Simulation summary

crystal; symmetry; system; theory; remark; result
gaseous GaMe2(SiMe3); -; name: dimethyl(trimethylsilyl)gallium; ωB97X-D3(BJ); -; "net Hirshfeld charge on the Ga atom 0.40 e; Hirshfeld charge on each CH3 ligand -0.18 e; Hirshfeld charge on the trimethylsilyl ligand -0.05 e"
the reaction Al(CH3)Cl2* → AlCl2* + CH3* on Al-terminated Al3Ta(110); -; -; rev-vdW-DF2; "this method missed its lab check; the saddle has no imaginary mode on a rigid slab"; "forward activation barrier from the adsorbed reactant 0.84 eV; apparent activation barrier, referenced to the gas-phase reactant -1.17 eV"
a-Ga-Zn-O (cation ratio Ga:Zn = 5:1); -; "Zn atom (bonded to 5 O; 3.99 Å from the defect) at an O vacancy (charge +2; the missing O was bonded to 4 Ga; nearest metals Ga at 1.9 Å, Ga at 2.1 Å, Ga at 2.2 Å, Ga at 2.4 Å and Ga at 3.6 Å)"; DFT-r2SCAN; "not checked against measurements; a learned potential made the glass; without the cell's charged background, about 0.2 eV higher per unit of positive charge; with the core hole its sign may differ"; "initial-state contribution to the Zn 1s binding energy shift from the average over Zn atoms in the defect-free film 0.32 eV; initial-state contribution to the Zn 1s binding energy shift, referenced to the same atom with no defect present 0.36 eV"
Cu; Fm-3m; Sb on Cu's site; DFT-PBEsol; this method missed its lab check; "trace of the relaxation volume tensor 11.1 Å^3; biaxial strain coefficient of the formation energy, (111) plane, tensile strain positive -148 meV/%; formation energy change per unit tensile strain under [100] uniaxial stress -20 meV/%"